{"formula": "clean Cu(111)", "case": "surface Cu atom (bonded to 9 Cu, and to C of the adsorbate; 0.2 Å above the adsorbate-free surface's top heavy atom; one of 2 alike) beside intact adsorbed RuCpEt(CO)2, coverage 1.14 per nm²", "xc": "RPBE ΔSCF on r2SCAN+rVV10 geometries", "remark": "its lab check passed, but had no case like this", "Cu 2p3/2 binding energy (referenced to the Fermi level, calibrated to one measured line) [eV]": 933.23, "XPS chemical shift of Cu 2p3/2 from the substrate component [eV]": 0.42}